Computed values

Calculations on an O atom (bonded to 4 In at 2.09 to 2.48 Å) in amorphous In-Ga-Zn oxide (In:Ga:Zn = 3:1:1) (defect-free, quenched sample 4) with HSE06 on r2SCAN geometries (remark: such values missed their lab check; a learned potential made the glass) yield a NQCC C_Q for ¹⁷O of -2.94 MHz.
With r2SCAN-D4//PBE0-D3(BJ), we obtain for the gas-phase reaction WO2(NMe2)2 → WO2H(NMe2) + MeN=CH2 (remark: not checked against measurements) a ΔH‡ (298 K), one step of 202.6 kJ/mol.
With rev-vdW-DF2//r2SCAN+rVV10, we obtain for the reaction O-AlMe2* + O3 → O-AlMe(OOOMe)* (oxidant's insertion; following O-H* + AlMe3 → O-AlMe2* + CH4; the grafted Al is bonded to one O and one OH of the surface) on (0001)-oriented α-Al2O3 with a hydroxylated surface, 15.3 bridge-bonded OH per nm² (A = 1.37 nm² per surface cell) (remark: not checked against measurements; a barrierless path may exist; a lower path may exist; a spin crossing wasn't calculated; its electronic state is in doubt; one determinant describes ozone poorly; the surface has already gained unpaired spins) an activation barrier relative to the adsorbed state of 0.12 eV and a max(Ej − Ei) over all states i and later states j of the reaction path of 0.19 eV.
With r2SCAN + Landauer transport, we obtain for the Σ43 (335)[1-10] symmetric tilt grain boundary in CsCl-type IrAl (remark: this method missed its lab check on pure metals' clean boundaries; may not be converged) a specific resistance of 3.93 fΩ m², a mean reflection coefficient for electrons of 55.0 % and a specific Landauer conductance (per unit area) of 0.1397 ×10¹⁵ S/m².
With HSE06 on r2SCAN geometries, we obtain for an O atom (of a hydroxyl; neighbours In at 2.10 Å (which has 5 O), Zn at 2.17 Å (5 O), In at 2.41 Å (4 O); H at 0.979 Å; 0.98 Å from the defect) at interstitial H (charge -1; as a hydroxyl; nearest metals Zn at 2.3 Å, In at 2.5 Å, Ga at 2.6 Å, In at 2.8 Å and In at 3.4 Å) in amorphous In-Ga-Zn oxide (In:Ga:Zn = 3:2:1) (remark: such values missed their lab check; a learned potential made the glass; it may ionize in a larger cell; metals trap two of the electrons, and in HSE06 such forms are almost never as stable as charge +1) a NQCC C_Q for ¹⁷O of -5.14 MHz and an asymmetry ηQ of the quadrupole coupling tensor of 0.50.
Calculations on the reaction O-[C5H13O2Si]* + MoO2Cl2 → O-MoO2Cl* + [C5H13O2Si]Cl at a full inhibitor layer of trimethoxy(propyl)silane (bound by Si(nPr)(OMe)3 + H* → SiC5H13O2* + CH4O; 0.7 per nm²) on methylated a-SiO2 representing SiOCH, with surface densities of 2.8 nm⁻² for Si-CH3 and 1.4 nm⁻² for OH (10 Pa gas pressure, 1.45 nm² cell) with transition-state theory on ωB97M-V//r2SCAN+rVV10 (remark: not checked against measurements; one patch of a glass that a learned potential made; the slab may have a lower form; with estimated vibrations) yield a log10 of net reaction events per site per second at 250 °C, disregarding competing reactions of -8.4, a log10 of net reaction events per site per second at 400 °C, disregarding competing reactions of -6.6 and a log10 of net reaction events per site per second at 550 °C, disregarding competing reactions of -5.4.
Calculations on Ti_i diffusion in hafnon (hafnium silicate) (path: the lowest for long-range travel along one line, charge +2) with HSE06 (remark: the supercell may bias an open shell's anisotropy; not checked against measurements) yield a lowest principal value of the migration dipole tensor, P_saddle − ⟨P_ground⟩ with the ground state averaged over its orientations (positive when it dilates the lattice) of -5.3 eV, a second-largest eigenvalue of the migration dipole tensor P_sad − ⟨Pgs⟩, ground state averaged over its orientations, positive sign for dilation of 1.2 eV and a ΔP_max, largest principal elastic dipole of the transition state after subtracting the orientation-averaged ground-state dipole (positive for dilatation of the crystal) of 6.3 eV.
With PBEsol on r2SCAN geometries, we obtain for Mn_i diffusion in titanium carbide (Fm-3m, #225) a Mn magnetic moment in the lowest-energy configuration of 0.75 μ_B.
With RPBE ΔSCF on r2SCAN+rVV10 geometries, we obtain for an O atom (in CHO2; bonded to H and C) of reacted HCOOH (split into CHO2 (on Ru) and H (on Ru)) on bare Ru(0001) (coverage 0.99 per nm²) (remark: not checked against measurements; other products may be lower) a ΔBE(O 1s) vs. O bonded to H and C in HCOOH(g), bare-surface work function added of -2.60 eV.
With PBEsol + Boltzmann transport with a constant mean free path, we obtain for H2Hf2Pd (I4/mmm, #139) (geometry optimized at the r²SCAN level) (remark: not checked against measurements) a transverse Lorentz-force magnetoresistance Δρ/ρ (mean over three axes, B × MFP = 100 T nm) of 1.1 %, a transverse Lorentz-force magnetoresistance Δρ/ρ (mean over three axes, B × MFP = 1000 T nm) of 34 %, an orbital contribution to the longitudinal magnetoresistance at Bλ = 100 T nm, averaged over x, y and z of 0.57 % and an orbital contribution to the longitudinal magnetoresistance at Bλ = 1000 T nm, averaged over x, y and z of 15 %.
Calculations on the acid–base equilibrium C3H6NO2S⁻ ⇌ H⁺ + C3H5NO2S²⁻ in aqueous medium (ligand, in any protonation state: L-cysteinate) with r2SCAN-D4/SMD//B3LYP-D4 with 12 explicit outer waters (remark: the method's mean absolute error on like measurements is 2.0 log units) yield a dissociation constant (pKa, 25 °C) of 8.4.
Calculations on parallel-stacked bilayer MoS2 in AbA BcB registry (under -1% biaxial strain, stacking listed bottom to top, anions in uppercase) with LDA (remark: not checked against measurements) yield an E_VBM − E_vac (top side) of -5.735 eV and a conduction band minimum relative to the top vacuum level of -4.502 eV.
Calculations on an adlayer of RhCp on Rh(111) (in-plane cell area 1.01 nm²) with rev-vdW-DF2 (remark: not checked against measurements) yield an average formation energy per adsorbate at a coverage of 1.0 nm⁻², relative to bulk Rh and gas-phase CH4 and H2 of 5.08 eV, an average formation energy per adsorbate at a coverage of 2.0 nm⁻², relative to bulk Rh and gas-phase CH4 and H2 of 5.11 eV, an average formation energy per adsorbate at a coverage of 3.0 nm⁻², relative to bulk Rh and gas-phase CH4 and H2 of 5.08 eV and an average formation energy per adsorbate at a coverage of 4.0 nm⁻², relative to bulk Rh and gas-phase CH4 and H2 of 5.19 eV.
With r2SCAN molecular dynamics, we obtain for one impact of a neutral 25 eV F atom on uncovered Mo(110) substrate (impact along the surface normal, target point offset 0.1 Å from the highest Mo, lateral distances 0.10 Å to top Mo and 1.47 Å to subsurface Mo (2.1 Å deep), substrate temperature 0 K) (remark: not checked against measurements; one trajectory, not a mean) a KE of reflected F of 11.69 eV, a fraction of incident energy retained by the reflected F of 46.8 %, an angle of reflection θr of F relative to the normal of 14 degrees and an angle between the incident and final velocities of the scattered F of 166 degrees.
Calculations on the gas-phase conversion of Al(CH3)3 to Al(CH3)2I via protonolysis by HI with release of CH4 with transition-state theory with Eckart tunneling on CCSD(T)//ωB97X-D3(BJ) (remark: the same calculation in ωB97M-V missed its lab check on rates; its basis overbinds saddles with such heavy atoms, so the barrier is probably too low) yield a log10 k at 100 °C (high-pressure limit, k in cm³ molecule⁻¹ s⁻¹) of -14.4, a log10 k at 200 °C (high-pressure limit, k in cm³ molecule⁻¹ s⁻¹) of -14.1, a log10 k at 300 °C (high-pressure limit, k in cm³ molecule⁻¹ s⁻¹) of -13.8 and a log10 k at 400 °C (high-pressure limit, k in cm³ molecule⁻¹ s⁻¹) of -13.6.
With ωB97X-D3(BJ), we obtain for gaseous (CF3)2CO⁻ (doublet, anion of: hexafluoroacetone) a length of the shortest C-F bond of 1.345 Å, a largest carbon–fluorine bond length of 1.382 Å, a shortest C–C bond length of 1.482 Å, a maximum C-C bond length of 1.489 Å and a bond distance d(C–O) of 1.280 Å.